Ta₃W₂Ti [Cmm2] was studied in optB88-vdW, where its cell volume per atom equals 17.2 Å3/atom.